| Compound | Symmetry | Theory | Energy of formation [eV/atom] | measured |
|---|---|---|---|---|
| NbGe2 | I4/mmm | PET-OMAD-S (machine-learned potential) | -0.4 | NbGe2 (P6222): formation enthalpy -20.8 kcal/mol (298 K) |